DFT results

Formula	Space group	Case	Functional	Remark	Formation energy [eV atom⁻¹]
BaTiPb₂O₆	P4mm	-	hybrid DFT (HSE06)	-	-2.05
PbPd₆Bi	Cmmm	Cmmm-ordered	MACE-MPA-0 (machine-learned potential)	-	-0.27
BaAsTe₂F	C2/m	-	PET-MAD-S 1.6+D3(BJ) (machine-learned potential)	doubtful: it relaxed to a cell whose proportions differ from the given one's by over 8%	-1.66
Mg₂AgAlS₄	Ama2	-	DFT-PBEsol	-	-1.07
ordered NaHgGe₀.₅Sn₀.₅	P6̄m2	-	DFT (LDA)	-	-0.27
FeCoNi₂	I4/mmm	-	PET-OMat-S (machine-learned potential)	-	-0.06
Co2NiAl	P4/mmm	-	RPA@PBEsol	doubtful: it includes the strain energy of another functional's geometry	-0.23
NbS (niobium monosulfide)	P6₃/mmc	initially wurtzite	DFT-PBEsol	-	-0.57